Calculated properties

When hexagonal TaAuCu [P-6m2, hexagonal] is calculated with HSE06, the DOS within ~0.2 eV of E_F is 0.229 states/eV per atom, the average Fermi velocity is 7.143 10⁵ m/s, the Voigt–Reuss–Hill shear modulus is 79.03 GPa, the Young's modulus (Voigt–Reuss–Hill average) is 208.7 GPa, the elastic modulus C11 is 326.7 GPa and the elastic modulus C12 is 134.1 GPa.
We ran optB88-vdW on KAuO2 [Cmcm] (+1.5% biaxial strain in the (001) plane) and found that its strain-induced change in total energy is 1.747 meV atom⁻¹ and its mean in-plane normal stress in the tension-positive convention is 0.957 GPa.
When ScAg5Si [P4/mmm] is calculated with SOGGA, the DOS within ~0.2 eV of E_F is 0.492 states/eV per atom.
When tetragonal TaNi6Sn [P4/mmm, tetragonal] is calculated with BEEF-vdW, the theoretical band gap is 0.00 eV.